Computed values

formula; system; functional; remark; result
an isolated pair of neutral Ti and Hg atoms; lowest electronic state found, spin-unrestricted; scalar-relativistic MP2; unlike r2SCAN's; net number of unpaired spins (2.6 Å apart) 2
an isolated pair of neutral Pd and Tl atoms; lowest electronic state found, spin-unrestricted; scalar-relativistic LDA; unlike r2SCAN's; net number of unpaired spins (0.5 Å apart) 3
an isolated pair of neutral H and Ge atoms; lowest electronic state found, spin-unrestricted; scalar-relativistic r2SCAN; -; "net number of unpaired spins (0.6 Å apart) 3; net number of unpaired spins (0.7 Å apart) 1; net number of unpaired spins (0.8 Å apart) 1; net number of unpaired spins (0.9 Å apart) 1; net number of unpaired spins (1 Å apart) 1; net number of unpaired spins (1.1 Å apart) 1"
Si–Ir pair (neutral atoms, isolated); lowest electronic state found, spin-unrestricted; scalar-relativistic LDA; unlike r2SCAN's; net number of unpaired spins (0.9 Å apart) 1
Rh–Os pair (neutral atoms, isolated); lowest electronic state found, spin-unrestricted; scalar-relativistic MP2; "less sure, as one determinant describes the pair poorly; unlike r2SCAN's"; "net number of unpaired spins (1 Å apart) 1; net number of unpaired spins (2 Å apart) 1; net number of unpaired spins (2.2 Å apart) 7"
Zr–Pd pair (neutral atoms, isolated); lowest electronic state found, spin-unrestricted; scalar-relativistic Hartree-Fock; unlike r2SCAN's; "net number of unpaired spins (0.45 Å apart) 2; net number of unpaired spins (0.7 Å apart) 4"
S–Nb pair (neutral atoms, isolated); lowest electronic state found, spin-unrestricted; scalar-relativistic CCSD(T); unlike r2SCAN's; "net number of unpaired spins (0.3 Å apart) 1; net number of unpaired spins (0.35 Å apart) 1; net number of unpaired spins (1.2 Å apart) 3"
Al–Ta pair (neutral atoms, isolated); lowest electronic state found, spin-unrestricted; scalar-relativistic CCSD(T); unlike r2SCAN's; "net number of unpaired spins (1.6 Å apart) 0.00; net number of unpaired spins (1.8 Å apart) 0.00; net number of unpaired spins (2.2 Å apart) 4; net number of unpaired spins (2.4 Å apart) 4"
Li–Al pair (neutral atoms, isolated); lowest electronic state found, spin-unrestricted; scalar-relativistic r2SCAN; -; "net number of unpaired spins (1.2 Å apart) 2; net number of unpaired spins (1.3 Å apart) 2; net number of unpaired spins (1.4 Å apart) 2; net number of unpaired spins (1.5 Å apart) 2; net number of unpaired spins (1.6 Å apart) 2; net number of unpaired spins (1.8 Å apart) 2"
Y–Ag pair (neutral atoms, isolated); lowest electronic state found, spin-unrestricted; scalar-relativistic r2SCAN; -; "net number of unpaired spins (0.9 Å apart) 2; net number of unpaired spins (1 Å apart) 2; net number of unpaired spins (1.1 Å apart) 2; net number of unpaired spins (1.2 Å apart) 2; net number of unpaired spins (1.3 Å apart) 2; net number of unpaired spins (1.4 Å apart) 2"
an isolated pair of neutral K and Y atoms; lowest electronic state found, spin-unrestricted; scalar-relativistic LDA; unlike r2SCAN's; "net number of unpaired spins (0.6 Å apart) 0.00; net number of unpaired spins (1 Å apart) 0.00; net number of unpaired spins (1.2 Å apart) 2; net number of unpaired spins (1.3 Å apart) 2"
an isolated pair of neutral Ta and Os atoms; lowest electronic state found, spin-unrestricted; scalar-relativistic ωB97M-V; unlike r2SCAN's; "net number of unpaired spins (0.6 Å apart) 3; net number of unpaired spins (0.9 Å apart) 1"
Si–Sc pair (neutral atoms, isolated); lowest electronic state found, spin-unrestricted; scalar-relativistic r2SCAN; -; "net number of unpaired spins (0.45 Å apart) 1; net number of unpaired spins (0.5 Å apart) 1; net number of unpaired spins (0.6 Å apart) 1; net number of unpaired spins (0.7 Å apart) 1; net number of unpaired spins (0.8 Å apart) 5; net number of unpaired spins (0.9 Å apart) 5"
Mo–Tc pair (neutral atoms, isolated); lowest electronic state found, spin-unrestricted; scalar-relativistic MP2; unlike r2SCAN's; "net number of unpaired spins (0.45 Å apart) 1; net number of unpaired spins (0.5 Å apart) 1; net number of unpaired spins (2 Å apart) 3"
an isolated pair of neutral Ne and Sr atoms; lowest electronic state found, spin-unrestricted; scalar-relativistic r2SCAN; -; "net number of unpaired spins (3 Å apart) 0.00; net number of unpaired spins (3.25 Å apart) 0.00; net number of unpaired spins (3.5 Å apart) 0.00"
Ar–In pair (neutral atoms, isolated); lowest electronic state found, spin-unrestricted; scalar-relativistic LDA; unlike r2SCAN's; net number of unpaired spins (0.45 Å apart) 1